| Crystal | Case | Method | Remark | Result |
|---|---|---|---|---|
| the second transition state in the aqueous cleavage of the Si-C bond of Si(CH2SiH3)2(OH)-CH2SiH3 (a cluster model of SiC or SiCO) by F⁻ | 3 further explicit waters, etchant at 1 mol/L, associative path; at this point: Si-C breaks and H transfer | ωB97M-V/SMD//B3LYP-D4 | - | Si-C Wiberg bond order (bond to the leaving group) 0.17; intrinsic atomic orbital charge on the central Si 1.70 e; intrinsic atomic orbital charge on the leaving C -1.20 e |
| free-standing ZrO2 slab (parent phase: polar orthorhombic Pca21, orientation: (011), cation layers: 8) | polar along c, each face carrying 1 H2O per 38 Å² cell, with 1 H⁺ fewer on the positive face and 1 more on the negative face | r2SCAN+rVV10 | not checked against measurements; sensitive to the arrangement of H; the k-mesh can miss a band edge | ionisation energy (polarization's positive face) 6.91 eV; ionisation energy (polarization's negative face) 6.79 eV; electron affinity (polarization's positive face) 2.88 eV; electron affinity (polarization's negative face) 2.76 eV; calculated band gap (counting any surface states) 4.03 eV |